## calcium titanate-type magnesium aluminium oxide, +1% uniaxial strain along [001]
evGW0@r2SCAN results
computed E_gap: 8.55 eV

## AlBN2 (P-4m2), +0.75% biaxial strain in the (110) plane
PBEsol results
computed E_gap: 2.92 eV

## NiLaO4 (P-1), -2% uniaxial strain along [001]
HSE06 results
remark: doubtful
computed E_gap: 2.18 eV

## Cs2YbCl4 (I4/mmm), at 1.5 GPa
M06-HF results
remark: 4f levels left out
computed E_gap: 10.93 eV